Simulation summary

[rev-vdW-DF2] amorphous SiO2 with 4.1 OH per nm², band of the bend of OH bonded to Si (mixed with the Si-O stretch of OH bonded to Si; the 2nd highest in wavenumber of 3 such; one mode per cell) at the reacting site before the step O-H* + (O)2Hf(NEtMe)2* → (O)3Hf(NEtMe)* + HNEtMe (earlier: Hf(NEtMe)4 binds at O-H and loses NEtMe as HNEtMe, then the grafted group loses NEtMe as HNEtMe to another O-H), 1.5 nm² cell (remark: not checked against measurements; one small patch, and a learned potential made the glass): IR band intensity per simulation cell (electric field along the surface normal) = 4.3 km/mol